* HfMoS4, 2D sheet, +1.5% in-plane biaxial strain: PET-OMat-S (machine-learned potential) energy relative to the unstrained cell 5.594 meV/atom, mean in-plane stress, positive in tension 1.812 N/m
* KLaRu2O6 (space group Amm2, #38), (001) biaxial strain, ε = +2.4%: PBEsol energy relative to the unstrained cell 14.73 meV/atom, mean in-plane stress, positive in tension 8.073 GPa
* Ga3PAs2 (space group P3m1, #156), (0001) biaxial strain, ε = +0.75%: PBE energy relative to the unstrained cell 1.222 meV/atom, mean in-plane stress, positive in tension 1.134 GPa
* Sc2GaY2N5 (space group I4/mmm, #139), [100] axis strained uniaxially by +0.5%: PBEsol energy relative to the unstrained cell 0.320 meV/atom, uniaxial stress, positive in tension 1.522 GPa
* Ge2SiC (space group P3m1), +3% biaxial strain in the (0001) plane: PET-MAD-S 1.6 (machine-learned potential) energy relative to the unstrained cell 18.58 meV/atom, mean in-plane stress, positive in tension 5.734 GPa
* MnVO4 (space group Cmcm), +3% uniaxial strain along [100], other dimensions held: MACE-MPA-0 (machine-learned potential) (remark: doubtful: it relaxed to a cell whose proportions differ from the given one's by over 8%) energy relative to the unstrained cell 6.739 meV/atom, uniaxial stress, positive in tension 5.551 GPa
* In2Ga5P7 (space group R3m, #160), (0001) biaxial strain, ε = +0.75%: PET-OMat-S (machine-learned potential) energy relative to the unstrained cell 1.167 meV/atom, mean in-plane stress, positive in tension 1.105 GPa
* Al2AsSb (space group R3m, #160), (11-20) biaxial strain, ε = +2%: PET-OMAD-S (machine-learned potential) energy relative to the unstrained cell 7.704 meV/atom, mean in-plane stress, positive in tension 2.323 GPa
* 1T-hafnium disulphide, [11-20] axis strained uniaxially by +1%: LDA energy relative to the unstrained cell 0.739 meV/atom, uniaxial stress, positive in tension 1.423 GPa
* La2NP (space group R-3m, #166), (0001) biaxial strain, ε = -0.5%: PET-OMAD-S (machine-learned potential) energy relative to the unstrained cell 0.336 meV/atom, mean in-plane stress, positive in tension -0.498 GPa
* Ge5Si3 (space group P3m1), +1.2% uniaxial strain along [1-100]: PBEsol energy relative to the unstrained cell 1.374 meV/atom, uniaxial stress, positive in tension 1.693 GPa
* Ti4C3 (space group R-3m, #166), (10-10) biaxial strain, ε = +3%: GFN1-xTB (tight binding) (remark: doubtful: it relaxed to a cell whose proportions differ from the given one's by over 8%) energy relative to the unstrained cell 6.910 meV/atom, mean in-plane stress, positive in tension 3.132 GPa
* CoAl3 (space group P4/mmm, #123), [100] axis strained uniaxially by +2.4%: PET-OMat-S (machine-learned potential) energy relative to the unstrained cell 4.316 meV/atom, uniaxial stress, positive in tension 3.878 GPa
* zinc-blende GaAs (space group F-43m), +2.4% biaxial strain in the (110) plane: PET-MAD-S 1.6 (machine-learned potential) energy relative to the unstrained cell 10.88 meV/atom, mean in-plane stress, positive in tension 3.112 GPa
* TiMoN2 (space group P-3m1, #164), (0001) biaxial strain, ε = +1.5%: PET-OMat-S (machine-learned potential) energy relative to the unstrained cell 6.244 meV/atom, mean in-plane stress, positive in tension 6.456 GPa
* Na3N (space group P6/mmm), +2.25% shear strain between [0001] and [1-100]: SevenNet-0 (machine-learned potential) energy relative to the unstrained cell 0.482 meV/atom, shear stress 0.330 GPa
* Cd5S4Se (space group Cm, #8), (010) biaxial strain, ε = +3%: PET-OMAD-S (machine-learned potential) energy relative to the unstrained cell 12.25 meV/atom, mean in-plane stress, positive in tension 2.589 GPa
* BiSb3SeTe5 (space group R3m), +1% biaxial strain in the (0001) plane: PBE+D3(BJ) energy relative to the unstrained cell 1.344 meV/atom, mean in-plane stress, positive in tension 0.692 GPa
* SnWO5 (space group Pm), +2.4% uniaxial strain along [100]: PBE energy relative to the unstrained cell 2.668 meV/atom, uniaxial stress, positive in tension 2.345 GPa
* ScAuSi (space group P-6m2, #187), (0001) biaxial strain, ε = -0.5%: PET-MAD-S 1.6 (machine-learned potential) energy relative to the unstrained cell 0.660 meV/atom, mean in-plane stress, positive in tension -1.238 GPa
* ZrWC (space group P3m1, #156), (11-20) plane strained biaxially by -2.25%, remaining dimensions unchanged: CHGNet 0.3.0 (machine-learned potential) energy relative to the unstrained cell 22.46 meV/atom, mean in-plane stress, positive in tension -11.07 GPa
* Mg2AgSn2 (space group I4_1/amd, #141), (100) biaxial strain, ε = +1.5%: PBEsol (remark: doubtful) energy relative to the unstrained cell 2.975 meV/atom
* SrAl2ZrO6 (space group Imm2, #44), (001) biaxial strain, ε = +1.6%: MACE-MPA-0 (machine-learned potential) energy relative to the unstrained cell 5.125 meV/atom, mean in-plane stress, positive in tension 4.686 GPa
* FeCoPtNi (space group Pmmm, #47), +4.5% [010]/[100] shear strain: SevenNet-l3i5 (machine-learned potential) energy relative to the unstrained cell 9.043 meV/atom, shear stress 5.255 GPa
* ZnSiN2 (zinc silicon nitride) (space group P3m1, #156), (0001) biaxial strain, ε = +1.2%: PBE+D3 energy relative to the unstrained cell 3.531 meV/atom, mean in-plane stress, positive in tension 4.468 GPa
* TaMoPt4Si6 (space group Pm, #6), [001] axis strained uniaxially by -1.6%: MACE-MPA-0 (machine-learned potential) energy relative to the unstrained cell 2.834 meV/atom, uniaxial stress, positive in tension -3.735 GPa
* zinc-blende SiGe (space group F-43m), +0.5% biaxial strain in the (001) plane: r2SCAN energy relative to the unstrained cell 0.542 meV/atom, mean in-plane stress, positive in tension 0.811 GPa
* PbSi3C4 (space group P3m1), -0.75% uniaxial strain along [11-20]: PBE energy relative to the unstrained cell 0.731 meV/atom, uniaxial stress, positive in tension -2.567 GPa
* CaMgSi (calcium magnesium silicide) (space group Pnma, #62), [001] axis strained uniaxially by +2.4%: PBE energy relative to the unstrained cell 2.821 meV/atom, uniaxial stress, positive in tension 1.659 GPa
* Na9Sn4 (space group Cmcm, #63), (001) biaxial strain, ε = +2%: PET-MAD-S 1.6 (machine-learned potential) energy relative to the unstrained cell 3.666 meV/atom, mean in-plane stress, positive in tension 1.002 GPa
* TiWO5 (space group Pmn2_1, #31), (001) plane strained biaxially by +2.4%, remaining dimensions unchanged: PBE energy relative to the unstrained cell 12.67 meV/atom, mean in-plane stress, positive in tension 6.099 GPa
* Na2O (disodium oxide) (space group Pnma, #62), uniaxial [100] strain of +3%, laterally clamped: PBE energy relative to the unstrained cell 3.268 meV/atom, uniaxial stress, positive in tension 2.493 GPa